{"formula": "Ta", "sg": "Im-3m", "case": "Cu migration by the vacancy mechanism, path: the lowest for long-range travel, on Ta's site, paired with a vacancy of Ta", "xc": "DFT (PBEsol)", "remark": "this method missed its lab check", "isotropic principal value of the saddle's elastic dipole less the ground state's orientation average (positive if it expands the crystal) [eV]": 2.9}